Relaxed structures from a DFT study of a C dangling bond (backed by three Si) near the interface of SiO2 on the polar faces of 4H-SiC

They can include metastable forms and reference structures, such as a clean host or a free molecule. Learned potentials proposed many of the starting structures, and made any amorphous part.

A reaction's end (C91FH9O63Si120), relaxed in r2SCAN:
284
Lattice="11.0972 0 0 -0.4268 11.089 0 -0.8096 0.6209 25.9901" pbc="T T T"
C 4.059 4.633 0.502
C 3.17 7.625 0.623
C 7.959 1.04 0.733
C 4.933 1.633 0.652
C 0.971 5.3 0.724
C 6.156 6.862 0.698
C 8.273 9.025 0.699
C 10.845 0.111 0.765
C 1.884 2.38 0.757
C 10.011 3.05 0.781
C 7.032 3.889 0.775
C 9.182 6.065 0.811
C 0.181 8.288 0.8
C 5.302 9.815 0.781
C 2.318 10.558 0.756
Si 3.624 2.896 1.232
Si 2.753 5.852 1.165
Si 6.595 2.174 1.347
Si 5.736 5.128 1.29
Si 7.852 7.319 1.348
Si 4.876 8.085 1.329
Si 1.894 8.819 1.339
Si 7.031 10.32 1.267
Si 1.458 0.658 1.374
Si 0.604 3.577 1.379
Si 8.736 4.316 1.386
Si -0.226 6.584 1.431
Si 9.981 9.498 1.374
Si 4.031 11.041 1.36
Si 9.63 1.364 1.492
C 2.75 5.842 3.122
C 6.594 2.15 3.235
C 3.619 2.897 3.161
C 5.727 5.11 3.192
C 7.874 7.317 3.231
C 4.877 8.071 3.214
C 1.904 8.803 3.229
C 7.033 10.311 3.189
C 4.034 11.035 3.24
C 1.467 0.667 3.257
C 9.6 1.387 3.328
C 0.617 3.608 3.259
C 8.735 4.355 3.26
C -0.222 6.57 3.285
C 9.998 9.519 3.257
Si 5.308 3.385 3.84
Si 2.339 4.125 3.818
Si 4.447 6.34 3.82
Si 1.496 7.071 3.847
Si 6.59 8.57 3.833
Si 6.17 0.428 3.858
Si 3.183 1.177 3.854
Si 0.209 1.894 3.917
Si 8.297 2.632 3.888
Si 10.444 4.843 3.888
Si 7.437 5.593 3.851
Si 9.581 7.803 3.885
Si 3.605 9.305 3.862
Si 0.618 10.025 3.877
Si 8.725 10.75 3.895
C 5.312 3.38 5.742
C 2.342 4.125 5.732
C 7.441 5.595 5.744
C 4.453 6.342 5.726
C 1.492 7.072 5.745
C 6.589 8.565 5.735
C 6.169 0.416 5.753
C 3.183 1.172 5.758
C 0.2 1.896 5.793
C 8.296 2.631 5.77
C 10.442 4.849 5.768
C 9.584 7.806 5.769
C 3.607 9.303 5.758
C 0.621 10.029 5.773
C 8.723 10.754 5.777
Si 1.481 0.668 6.402
Si 9.578 1.395 6.386
Si 6.585 2.137 6.377
Si 3.612 2.892 6.385
Si 0.639 3.628 6.38
Si 8.727 4.361 6.373
Si 5.729 5.111 6.36
Si 2.762 5.843 6.381
Si -0.217 6.578 6.371
Si 7.864 7.327 6.363
Si 4.884 8.066 6.37
Si 1.907 8.797 6.388
Si 10.01 9.531 6.398
Si 7.015 10.277 6.395
Si 4.036 11.026 6.389
C 5.727 5.113 8.245
C -0.213 6.583 8.249
C 7.862 7.334 8.24
C 1.479 0.672 8.293
C 9.577 1.393 8.26
C 6.581 2.129 8.261
C 3.613 2.887 8.286
C 0.644 3.63 8.26
C 8.731 4.359 8.251
C 2.759 5.843 8.28
C 4.886 8.065 8.267
C 1.907 8.798 8.28
C 10.011 9.537 8.284
C 7.014 10.281 8.288
C 4.034 11.022 8.287
Si 6.992 3.86 8.841
Si 9.162 6.116 8.831
Si 7.874 0.919 8.918
Si 4.882 1.654 8.94
Si 1.909 2.403 8.926
Si 10.039 3.108 8.854
Si 4.033 4.61 8.919
Si 1.052 5.348 8.913
Si 6.164 6.833 8.891
Si 3.188 7.568 8.918
Si 0.197 8.303 8.904
Si 8.296 9.048 8.907
Si 5.309 9.786 8.924
Si 2.331 10.525 8.917
Si -0.664 11.268 8.911
C 10.05 3.097 10.717
C 6.985 3.851 10.693
C 9.161 6.122 10.682
C 7.878 0.924 10.83
C 1.907 2.412 10.834
C 4.038 4.612 10.828
C 1.051 5.345 10.824
C 6.166 6.832 10.79
C 3.192 7.57 10.826
C 0.193 8.298 10.796
C 8.295 9.047 10.803
C 5.309 9.786 10.83
C 2.326 10.527 10.807
C -0.668 11.276 10.805
C 4.88 1.653 10.871
Si 8.732 4.357 11.112
Si 1.472 0.677 11.416
Si 5.771 5.095 11.396
Si -0.258 6.564 11.405
Si 7.881 7.302 11.398
Si 1.896 8.802 11.425
Si 10.013 9.545 11.405
Si 7.02 10.282 11.448
Si 9.586 1.428 11.459
Si 6.606 2.166 11.457
Si 3.601 2.904 11.504
Si 0.603 3.624 11.462
Si 2.764 5.846 11.46
Si 4.901 8.063 11.469
Si 4.021 11.001 11.483
C 8.738 4.341 12.837
C 1.476 0.679 13.275
C 5.815 5.082 13.278
C -0.286 6.536 13.309
C 7.9 7.273 13.296
C 1.878 8.799 13.301
C 10.015 9.561 13.276
C 7.02 10.282 13.339
C 9.583 1.454 13.441
C 6.619 2.178 13.391
C 0.564 3.628 13.417
C 2.782 5.862 13.367
C 4.918 8.057 13.415
C 4.019 10.984 13.406
C 3.582 2.923 13.469
Si 7.635 5.44 13.812
Si 8.355 2.881 13.894
Si 10.195 4.795 13.864
Si 4.553 6.3 13.931
Si 1.42 7.075 13.906
Si 9.595 7.817 13.861
Si 0.617 10.046 13.895
Si 8.728 10.78 13.943
Si 6.168 0.43 13.972
Si 3.163 1.15 13.969
Si 0.224 1.877 14.001
Si 5.348 3.414 13.97
Si 2.246 4.198 14.048
Si 6.661 8.529 13.976
Si 3.556 9.221 14.036
C 8.718 4.409 15.163
H 1.26 7.152 15.353
O 9.538 7.95 15.494
O 0.671 10.213 15.544
O 6.052 0.436 15.59
O 2.958 1.031 15.603
O 5.513 3.624 15.604
O 4.789 6.164 15.562
O 6.987 8.568 15.612
O 8.734 10.523 15.577
O 0.428 1.663 15.665
O 1.992 4.485 15.665
O 3.326 8.956 15.657
Si 8.486 9.011 16.146
Si 1.53 0.549 16.225
H 8.698 4.45 16.249
Si 5.186 4.914 16.528
H 10.381 1.751 17.1
Si 2.401 5.138 17.099
O 2.45 6.755 17.097
Si 3.099 8.243 17.109
Si 6.212 0.757 17.15
O 7.432 1.799 17.322
O 3.878 4.566 17.413
O 4.868 1.458 17.747
O 6.272 5.284 17.661
O 8.753 8.958 17.714
O 4.57 8.165 17.761
O 1.224 11.498 17.828
O 6.078 10.417 17.875
O 9.995 1.521 17.957
O 2.133 9.106 18.091
O 1.5 4.6 18.326
Si 8.591 2.155 18.395
O 8.714 3.775 18.536
Si 5.582 9.066 18.626
O 8.936 6.475 18.706
Si 1.469 10.315 18.929
Si 8.394 7.985 18.951
Si 4.534 2.224 19.141
O 6.782 8.084 19.071
O 2.967 2.596 19.278
Si 5.866 5.046 19.255
O 5.464 3.491 19.417
Si 8.685 5.077 19.504
Si 1.863 3.713 19.649
H 4.814 5.946 19.717
O 0.066 10.012 19.65
O 8.136 1.449 19.78
O 4.8 9.543 19.947
O 7.205 5.237 20.144
O 0.483 3.041 20.151
O 2.478 10.692 20.198
O 4.952 1.166 20.285
O 9.069 8.57 20.282
O 9.764 4.874 20.679
Si 4.069 10.766 20.668
Si 10.091 9.693 20.828
O 2.429 4.646 20.878
Si 8.656 1.162 21.279
Si -0.53 3.6 21.296
O 9.216 10.965 21.3
H 1.541 11.568 21.272
O 9.515 2.465 21.726
O 1.053 6.695 21.756
F 1.411 0.927 21.886
O -0.219 9.03 22.077
O 7.338 0.935 22.216
Si 1.647 5.239 22.177
O 4.53 10.655 22.212
O 0.405 4.212 22.493
Si 0.199 7.638 22.759
Si 5.618 11.52 23.075
O 9.967 6.802 23.204
O 2.53 5.499 23.509
O 5.197 1.554 23.832
O 1.149 7.917 24.047
O 8.834 4.46 24.097
O 4.126 3.7 24.23
O 9.768 2.031 24.319
O 5.078 5.993 24.308
O 3.939 8.188 24.266
O 6.678 8.243 24.278
O 2.393 10.124 24.329
O 8.697 10.38 24.33
O 6.15 10.645 24.309
O 2.607 1.601 24.399
O -0.013 11.205 24.367
Si 9.591 5.878 24.47
Si 3.68 5.173 24.607
Si 4.068 2.206 24.76
Si 5.32 7.514 24.82
Si 2.444 8.569 24.765
Si 7.312 9.668 24.837
Si 1.494 11.322 24.899
Si 9.626 11.624 24.892
Si 8.799 3.122 25.043
O 7.442 2.142 25.322
O -0.093 5.664 25.283
O 8.548 6.764 25.352
H 0.994 3.012 25.652
H 6.253 4.495 25.67
H -0.647 8.865 25.694
H 4.458 10.448 25.679

A reaction's end (C91FH9O63Si120), relaxed in r2SCAN:
284
Lattice="11.0972 0 0 -0.4268 11.089 0 -0.8096 0.6209 25.9901" pbc="T T T"
C 4.058 4.63 0.501
C 4.938 1.631 0.64
C 3.166 7.611 0.628
C 10.85 0.109 0.75
C 7.96 1.038 0.741
C 0.964 5.303 0.729
C 6.155 6.856 0.696
C 8.271 9.021 0.696
C 2.319 10.555 0.746
C 1.884 2.387 0.796
C 10.017 3.042 0.775
C 7.031 3.884 0.776
C 9.179 6.062 0.809
C 0.18 8.286 0.796
C 5.3 9.809 0.774
Si 3.652 2.901 1.241
Si 2.749 5.844 1.172
Si 5.737 5.125 1.289
Si 7.85 7.316 1.349
Si 4.874 8.078 1.325
Si 1.894 8.811 1.334
Si 7.03 10.316 1.264
Si 1.453 0.632 1.386
Si 6.597 2.171 1.35
Si 0.584 3.595 1.406
Si 8.737 4.312 1.383
Si -0.231 6.585 1.434
Si 9.979 9.495 1.367
Si 4.033 11.039 1.353
Si 9.634 1.36 1.49
C 2.748 5.838 3.126
C 6.592 2.148 3.237
C 3.616 2.893 3.165
C 5.725 5.107 3.192
C 7.872 7.316 3.232
C 4.876 8.068 3.212
C 1.903 8.802 3.226
C 7.031 10.308 3.187
C 4.033 11.032 3.235
C 1.468 0.665 3.261
C 9.602 1.385 3.327
C 0.615 3.609 3.274
C 8.735 4.352 3.259
C -0.227 6.571 3.288
C 9.998 9.519 3.252
Si 5.31 3.384 3.844
Si 2.34 4.124 3.825
Si 4.447 6.338 3.821
Si 1.494 7.069 3.849
Si 6.589 8.568 3.833
Si 6.169 0.425 3.858
Si 3.186 1.172 3.856
Si 0.207 1.891 3.922
Si 8.297 2.629 3.888
Si 10.439 4.846 3.896
Si 7.436 5.591 3.851
Si 9.578 7.803 3.886
Si 3.605 9.303 3.86
Si 0.616 10.02 3.879
Si 8.724 10.748 3.894
C 5.312 3.379 5.744
C 2.343 4.123 5.735
C 7.441 5.594 5.744
C 4.453 6.341 5.727
C 1.492 7.072 5.746
C 6.589 8.563 5.734
C 6.169 0.415 5.752
C 3.183 1.17 5.758
C 0.2 1.895 5.795
C 8.297 2.63 5.769
C 10.441 4.849 5.773
C 9.583 7.807 5.769
C 3.606 9.302 5.756
C 0.62 10.027 5.773
C 8.723 10.753 5.776
Si 1.481 0.666 6.404
Si 9.578 1.393 6.388
Si 6.585 2.136 6.378
Si 3.612 2.891 6.388
Si 0.639 3.628 6.384
Si 8.726 4.36 6.375
Si 5.729 5.11 6.362
Si 2.762 5.843 6.383
Si -0.218 6.579 6.374
Si 7.863 7.326 6.363
Si 4.884 8.066 6.371
Si 1.907 8.796 6.389
Si 10.009 9.531 6.4
Si 7.014 10.276 6.395
Si 4.037 11.024 6.39
C 5.727 5.113 8.246
C -0.213 6.584 8.25
C 7.862 7.333 8.24
C 1.48 0.671 8.294
C 9.577 1.393 8.26
C 6.582 2.128 8.261
C 3.614 2.886 8.287
C 0.644 3.629 8.262
C 8.731 4.359 8.252
C 2.759 5.843 8.281
C 4.887 8.065 8.267
C 1.907 8.798 8.28
C 10.011 9.537 8.284
C 7.015 10.281 8.287
C 4.035 11.022 8.287
Si 6.993 3.859 8.842
Si 9.162 6.116 8.833
Si 7.875 0.919 8.919
Si 4.883 1.653 8.942
Si 1.91 2.402 8.928
Si 10.039 3.108 8.856
Si 4.034 4.61 8.921
Si 1.053 5.348 8.915
Si 6.165 6.833 8.893
Si 3.189 7.568 8.92
Si 0.198 8.303 8.906
Si 8.297 9.047 8.908
Si 5.31 9.785 8.925
Si 2.332 10.524 8.919
Si -0.664 11.268 8.913
C 10.052 3.098 10.717
C 6.986 3.851 10.694
C 9.163 6.122 10.682
C 7.879 0.925 10.83
C 1.909 2.412 10.835
C 4.039 4.612 10.829
C 1.052 5.346 10.825
C 6.167 6.833 10.79
C 3.194 7.571 10.826
C 0.195 8.299 10.797
C 8.297 9.048 10.803
C 5.311 9.787 10.829
C 2.328 10.527 10.808
C -0.667 11.277 10.805
C 4.882 1.653 10.871
Si 8.733 4.357 11.113
Si 1.474 0.678 11.417
Si 5.772 5.095 11.397
Si -0.257 6.564 11.407
Si 7.883 7.302 11.399
Si 1.898 8.802 11.428
Si 10.015 9.546 11.406
Si 7.021 10.282 11.449
Si 9.588 1.429 11.461
Si 6.607 2.166 11.458
Si 3.602 2.904 11.506
Si 0.605 3.625 11.464
Si 2.766 5.847 11.462
Si 4.903 8.063 11.471
Si 4.023 11.001 11.485
C 8.74 4.342 12.837
C 1.478 0.681 13.274
C 5.817 5.083 13.278
C -0.284 6.538 13.31
C 7.902 7.275 13.297
C 1.88 8.8 13.303
C 10.018 9.562 13.276
C 7.022 10.284 13.338
C 9.586 1.456 13.44
C 6.622 2.179 13.391
C 0.567 3.629 13.417
C 2.785 5.863 13.368
C 4.921 8.059 13.414
C 4.022 10.985 13.406
C 3.585 2.924 13.469
Si 7.638 5.442 13.812
Si 8.357 2.882 13.895
Si 10.197 4.797 13.865
Si 4.557 6.303 13.932
Si 1.422 7.077 13.908
Si 9.597 7.819 13.862
Si 0.62 10.049 13.898
Si 8.731 10.782 13.942
Si 6.17 0.432 13.974
Si 3.165 1.15 13.971
Si 0.228 1.878 14.002
Si 5.35 3.415 13.97
Si 2.249 4.198 14.049
Si 6.664 8.531 13.977
Si 3.56 9.222 14.039
C 8.721 4.41 15.163
H 1.26 7.153 15.355
O 9.539 7.954 15.493
O 0.673 10.218 15.544
O 6.051 0.442 15.59
O 2.961 1.031 15.604
O 5.518 3.626 15.602
O 4.8 6.168 15.562
O 6.99 8.572 15.611
O 8.736 10.529 15.575
O 0.434 1.667 15.664
O 1.996 4.484 15.665
O 3.34 8.954 15.658
Si 8.489 9.018 16.146
Si 1.535 0.551 16.233
H 8.701 4.452 16.249
Si 5.193 4.916 16.528
H 10.397 1.767 17.087
Si 2.409 5.142 17.097
O 2.465 6.756 17.088
Si 3.089 8.255 17.116
Si 6.218 0.761 17.152
O 7.44 1.804 17.311
O 3.885 4.566 17.411
O 6.279 5.288 17.658
O 8.764 8.973 17.712
O 4.879 1.462 17.755
O 4.544 8.201 17.805
O 1.227 11.509 17.834
O 10.008 1.537 17.943
O 6.087 10.421 17.871
O 2.081 9.102 18.058
O 1.506 4.607 18.323
Si 8.601 2.161 18.381
O 8.719 3.781 18.529
Si 5.591 9.083 18.648
O 8.948 6.487 18.692
Si 8.399 7.994 18.943
Si 1.485 10.323 18.939
O 6.788 8.075 19.047
Si 4.547 2.227 19.151
O 2.981 2.61 19.279
Si 5.876 5.053 19.254
O 5.479 3.498 19.416
Si 8.694 5.089 19.488
Si 1.877 3.724 19.645
H 4.823 5.951 19.716
O 0.076 10.016 19.657
O 8.154 1.443 19.764
O 4.889 9.573 20.005
O 7.218 5.249 20.137
O 0.502 3.043 20.154
O 2.529 10.657 20.152
O 4.963 1.181 20.303
O 9.061 8.585 20.279
O 9.782 4.894 20.658
Si 4.071 10.777 20.681
Si -0.997 9.695 20.823
O 2.436 4.661 20.875
Si 8.674 1.168 21.264
Si -0.524 3.622 21.28
O 9.255 10.986 21.305
H 1.551 1.003 21.578
O 9.523 2.483 21.701
O 1.04 6.701 21.746
O -0.23 9.029 22.087
O 7.361 0.926 22.198
H 1.097 1.054 22.162
Si 1.648 5.253 22.171
O 4.514 10.692 22.24
O 0.409 4.221 22.483
Si 0.181 7.63 22.757
Si 5.64 11.536 23.067
O 9.946 6.793 23.195
O 2.534 5.529 23.498
O 5.288 1.616 23.83
O 8.836 4.453 24.097
O 1.123 7.881 24.056
O 4.076 3.691 24.213
O 2.713 1.492 24.322
O 9.689 1.983 24.268
O 5.083 5.969 24.317
O 3.923 8.149 24.269
O 6.663 8.241 24.272
O 2.362 10.068 24.329
O 8.723 10.338 24.335
O 6.173 10.656 24.303
O 0.002 11.242 24.331
Si 9.576 5.879 24.47
Si 3.668 5.169 24.6
Si 4.103 2.195 24.737
Si 5.316 7.496 24.817
Si 2.426 8.523 24.765
Si 7.316 9.658 24.83
Si 1.509 11.298 24.888
Si 9.627 11.613 24.87
Si 8.797 3.108 25.032
O 7.431 2.151 25.341
O -0.114 5.707 25.292
O 8.518 6.754 25.348
F 0.927 3.061 25.351
H 6.252 4.489 25.672
H -0.65 8.855 25.691
H 4.457 10.439 25.67

A reaction's end (C91FH9O63Si120), relaxed in HSE06:
284
Lattice="11.0972 0 0 -0.4268 11.089 0 -0.8096 0.6209 25.9901" pbc="T T T"
C 4.057 4.633 0.515
C 3.166 7.626 0.64
C 7.962 1.048 0.747
C 4.938 1.634 0.67
C 0.968 5.3 0.736
C 6.152 6.863 0.716
C 8.27 9.032 0.716
C 10.845 0.115 0.788
C 1.885 2.381 0.778
C 10.012 3.052 0.807
C 7.031 3.891 0.794
C 9.183 6.068 0.818
C 0.18 8.291 0.82
C 5.304 9.818 0.796
C 2.318 10.56 0.779
Si 3.627 2.896 1.248
Si 2.75 5.852 1.181
Si 5.733 5.129 1.305
Si 4.873 8.087 1.344
Si 7.032 10.328 1.286
Si 1.458 0.66 1.396
Si 6.597 2.177 1.369
Si 0.606 3.579 1.4
Si 8.736 4.32 1.404
Si -0.227 6.585 1.448
Si 7.851 7.321 1.36
Si 1.893 8.82 1.357
Si 9.979 9.5 1.392
Si 4.032 11.043 1.378
Si 9.631 1.366 1.515
C 2.749 5.843 3.133
C 3.619 2.898 3.173
C 5.725 5.111 3.204
C 7.874 7.319 3.242
C 4.876 8.073 3.227
C 1.904 8.805 3.244
C 7.033 10.313 3.202
C 1.467 0.668 3.274
C 9.6 1.389 3.347
C 6.594 2.152 3.251
C 0.618 3.609 3.276
C 8.734 4.357 3.274
C -0.223 6.571 3.3
C 9.997 9.521 3.271
C 4.034 11.036 3.255
Si 2.341 4.126 3.829
Si 4.446 6.341 3.83
Si 6.59 8.572 3.841
Si 6.17 0.429 3.871
Si 3.184 1.179 3.865
Si 0.21 1.895 3.93
Si 8.297 2.634 3.9
Si 5.308 3.387 3.851
Si 10.444 4.844 3.9
Si 7.436 5.595 3.861
Si 1.496 7.071 3.858
Si 9.58 7.803 3.896
Si 3.605 9.307 3.873
Si 0.617 10.025 3.889
Si 8.724 10.75 3.908
C 5.312 3.381 5.75
C 2.343 4.125 5.738
C 4.452 6.343 5.732
C 6.589 8.566 5.74
C 6.169 0.417 5.761
C 3.183 1.173 5.766
C 0.2 1.897 5.802
C 8.296 2.632 5.778
C 10.442 4.849 5.776
C 7.44 5.596 5.751
C 1.493 7.073 5.752
C 9.583 7.807 5.776
C 3.606 9.304 5.766
C 0.62 10.029 5.781
C 8.723 10.754 5.786
Si 1.481 0.668 6.407
Si 9.578 1.395 6.389
Si 6.584 2.138 6.381
Si 3.612 2.893 6.39
Si 0.64 3.629 6.384
Si 8.726 4.362 6.376
Si 5.728 5.112 6.363
Si 2.762 5.844 6.385
Si -0.216 6.578 6.373
Si 7.863 7.328 6.365
Si 4.884 8.067 6.373
Si 1.907 8.798 6.392
Si 10.01 9.531 6.403
Si 7.014 10.277 6.399
Si 4.036 11.026 6.394
C 5.725 5.113 8.244
C -0.212 6.583 8.248
C 7.861 7.334 8.239
C 1.479 0.671 8.295
C 9.576 1.392 8.26
C 6.58 2.127 8.262
C 3.613 2.887 8.287
C 0.645 3.629 8.26
C 8.731 4.359 8.252
C 2.759 5.843 8.281
C 4.886 8.065 8.267
C 1.907 8.798 8.281
C 10.011 9.536 8.285
C 7.013 10.281 8.289
C 4.034 11.022 8.289
Si 10.04 3.107 8.849
Si 6.991 3.859 8.835
Si 9.162 6.117 8.825
Si 7.874 0.919 8.917
Si 4.882 1.653 8.941
Si 1.91 2.402 8.925
Si 4.033 4.609 8.917
Si 1.053 5.347 8.911
Si 6.163 6.833 8.888
Si 3.189 7.567 8.916
Si 0.198 8.302 8.902
Si 8.296 9.047 8.904
Si 5.308 9.785 8.922
Si 2.332 10.524 8.916
Si -0.665 11.267 8.909
C 10.052 3.094 10.708
C 6.982 3.849 10.684
C 9.162 6.122 10.671
C 7.877 0.924 10.825
C 1.907 2.411 10.829
C 4.038 4.61 10.822
C 1.051 5.343 10.818
C 6.165 6.832 10.783
C 3.193 7.569 10.819
C 0.193 8.296 10.79
C 8.294 9.046 10.796
C 5.308 9.786 10.825
C 2.327 10.526 10.803
C -0.669 11.275 10.799
C 4.879 1.652 10.867
Si 8.732 4.355 11.089
Si 1.471 0.676 11.406
Si 6.605 2.166 11.448
Si 5.771 5.094 11.385
Si 2.764 5.845 11.45
Si -0.258 6.561 11.394
Si 7.881 7.3 11.385
Si 1.896 8.8 11.415
Si 10.013 9.543 11.393
Si 7.019 10.281 11.438
Si 9.586 1.426 11.453
Si 3.6 2.902 11.498
Si 0.603 3.622 11.455
Si 4.901 8.061 11.461
Si 4.021 11 11.478
C 8.739 4.338 12.812
C 1.475 0.678 13.262
C 5.818 5.082 13.263
C -0.286 6.531 13.293
C 7.9 7.268 13.279
C 1.877 8.796 13.288
C 10.015 9.557 13.261
C 7.019 10.28 13.326
C 9.581 1.452 13.428
C 6.62 2.178 13.378
C 0.562 3.626 13.405
C 2.784 5.86 13.352
C 4.918 8.056 13.402
C 4.019 10.982 13.399
C 3.581 2.923 13.458
Si 10.193 4.792 13.841
Si 7.638 5.436 13.787
Si 9.595 7.813 13.841
Si 8.355 2.882 13.87
Si 4.555 6.298 13.914
Si 1.42 7.071 13.888
Si 0.617 10.045 13.877
Si 8.728 10.774 13.927
Si 6.169 0.431 13.962
Si 3.16 1.148 13.957
Si 0.223 1.873 13.988
Si 5.348 3.415 13.954
Si 2.245 4.198 14.034
Si 6.664 8.526 13.956
Si 3.555 9.217 14.025
C 8.719 4.407 15.129
H 1.26 7.145 15.335
O 4.792 6.162 15.542
O 9.54 7.941 15.471
O 0.668 10.21 15.523
O 6.061 0.447 15.579
O 2.948 1.028 15.587
O 0.423 1.656 15.649
O 5.514 3.629 15.584
O 1.988 4.489 15.648
O 6.992 8.56 15.587
O 3.323 8.95 15.644
O 8.736 10.509 15.557
Si 8.488 8.998 16.12
Si 1.524 0.542 16.206
H 8.702 4.448 16.214
Si 5.184 4.914 16.509
Si 6.208 0.761 17.14
H 10.379 1.765 17.084
Si 2.399 5.142 17.08
O 2.446 6.757 17.073
Si 3.091 8.244 17.096
O 7.434 1.787 17.329
O 3.875 4.57 17.389
O 6.261 5.279 17.648
O 4.869 1.47 17.73
O 8.748 8.937 17.688
O 4.555 8.177 17.761
O 1.218 11.479 17.809
O 9.999 1.542 17.942
O 6.055 10.419 17.864
O 2.117 9.095 18.077
O 1.507 4.613 18.314
Si 8.594 2.158 18.391
O 8.702 3.777 18.526
Si 5.573 9.071 18.621
O 8.926 6.471 18.711
Si 8.385 7.983 18.935
Si 1.465 10.305 18.917
Si 4.524 2.229 19.123
O 6.776 8.091 19.055
Si 5.853 5.045 19.239
O 2.96 2.606 19.26
O 5.45 3.494 19.408
Si 8.67 5.071 19.5
Si 1.864 3.726 19.637
H 4.803 5.948 19.701
O 0.07 10.009 19.655
O 8.16 1.453 19.78
O 4.808 9.546 19.95
O 0.483 3.06 20.135
O 7.188 5.233 20.131
O 2.481 10.684 20.179
O 4.938 1.167 20.262
O 9.06 8.578 20.258
O 9.74 4.856 20.68
Si 4.068 10.769 20.657
Si 10.087 9.682 20.821
O 2.43 4.653 20.867
Si 8.668 1.157 21.279
Si -0.528 3.598 21.288
O 9.217 10.954 21.3
H 1.564 11.576 21.262
O 9.54 2.448 21.729
O 1.06 6.689 21.77
F 1.477 0.962 21.885
O -0.234 9.005 22.068
O 7.342 0.94 22.208
Si 1.654 5.232 22.175
O 4.532 10.677 22.2
O 0.41 4.21 22.478
Si 0.202 7.629 22.769
Si 5.623 11.528 23.069
O 9.979 6.79 23.229
O 2.536 5.473 23.51
O 5.204 1.552 23.842
O 1.155 7.922 24.049
O 8.834 4.46 24.131
O 9.756 2.03 24.345
O 4.145 3.7 24.256
O 5.07 6 24.326
O 3.935 8.194 24.289
O 6.675 8.246 24.308
O 6.158 10.646 24.297
O 2.619 1.602 24.427
O 2.385 10.127 24.354
O 8.701 10.382 24.362
O -0.011 11.225 24.391
Si 9.594 5.876 24.496
Si 3.681 5.17 24.619
Si 4.08 2.204 24.777
Si 5.314 7.518 24.841
Si 2.44 8.573 24.782
Si 7.309 9.675 24.853
Si 1.495 11.329 24.924
Si 9.626 11.629 24.918
Si 8.797 3.121 25.073
O -0.096 5.668 25.315
O 7.443 2.146 25.361
O 8.555 6.762 25.376
H 0.995 3.009 25.674
H 6.251 4.496 25.69
H -0.648 8.869 25.716
H 4.463 10.452 25.694
